We ran r²SCAN on an O vacancy with added NH near the interface of amorphous HfO2 on amorphous InGa3Zn2O8 (0.7 Å into the amorphous InGa3Zn2O8 from interface 1) (remark: one site in one model; a nearby site is lower; a lower state of another sort isn't counted; a lower structure may be missing; the passivant doesn't stay bonded at the defect; the defect moves or rebonds away from this site; includes a wider rearrangement of the stack; not checked against measurements) and found that its reaction energy for passivation with N$_{2}$ and H$_{2}$ molecules as sources and sinks of atoms (negative if exothermic), E$_{F}$ at mid-gap of amorphous InGa$_{3}$Zn$_{2}$O$_{8}$ is -1.33 eV and its energy of the passivation reaction with NH$_{3}$ that releases H$_{2}$ (negative = exothermic), E$_{F}$ at midgap of amorphous InGa$_{3}$Zn$_{2}$O$_{8}$ is -0.34 eV.